Simulation summary

When neutral As_Ga (site 4 of 4) in ordered GaP0.125As0.875 (Cmm2) (32-atom cell, from the pure elements) is calculated with GGA-PBEsol, the defect formation energy is 2.09 eV.